Q: What does r2SCAN give for Pd3Pb3Bi4 (113) (P4/m, tetragonal)?
A: The work function is 4.1 eV.

Q: What does r²SCAN+rVV10 give for Th2SiC (01-15) (R-3m, rhombohedral)?
A: The work function is 2.8 eV.

Q: What does r2SCAN give for Sc4Ti3WN8 (011) (Pmmn, orthorhombic)?
A: The work function is 3.0 eV.

Q: What does r2SCAN give for the (11-20) surface of Hf4OsIrPd2Sn2AsTe (R3m)?
A: The work function is 4.1 eV.